At the HSE06 with spin–orbit coupling level, Ta2PdSe2S4 in C2/m, no. 12 shows a S (undoped, 300 K) of -21 uV/K, a S (undoped, 600 K) of -13 uV/K and a S (undoped, 900 K) of -6 uV/K.